Simulation summary

r²SCAN+U run on trigonal Pu₂MnBa₃O₉ in P321, trigonal finished: Mn-site Vzz = 0.20 ×10²¹ V/m², asymmetry parameter of the electric field gradient at Mn = 0.00, magnitude of the Mn quadrupole coupling constant = 1.62 MHz, frequency of the uppermost Mn NQR line = 0.486 MHz
r2SCAN meta-GGA run on orthorhombic VMg₂LaN₄ in Pmn2₁, orthorhombic finished: La-site Vzz = 8.33 ×10²¹ V/m², asymmetry parameter of the electric field gradient at La = 0.24, magnitude of the La quadrupole coupling constant = 41.5 MHz, frequency of the uppermost La NQR line = 8.84 MHz, Mg-site Vzz = -0.78 ×10²¹ V/m², asymmetry parameter of the electric field gradient at Mg = 0.90